Computed values

La2O14STe4 in P-1, No. 2 was studied in DFT (r2SCAN), where its zz component of the S electric-field-gradient tensor in its principal axis system equals -1.48 ×10²¹ V/m², its asymmetry parameter η of the S EFG tensor equals 0.75, its S NQCC (absolute value) equals 2.48 MHz and its highest S NQR frequency equals 1.35 MHz. Within DFT (r2SCAN), BiInSeS2 in P21/m is found to have a non-SOC r2SCAN band gap of 1.45 eV. Br4GaNa3 in Cmmm, No. 65 was studied in r²SCAN+rVV10, where its a-axis hole effective mass equals 0.91 m₀, its hole effective mass along the c axis equals 2.9 m₀ and its hole effective mass along b equals 4.2 m₀. ordered Cs0.25Na0.75I in Cmmm, No. 65 was studied in r²SCAN+rVV10, where its energy above the hull (EAH) equals 67 meV per atom, its cohesive energy E_c equals 2.74 eV/atom, its ρ equals 3.79 g/cm³ and its SOC-corrected formation energy equals -1.474 eV/atom.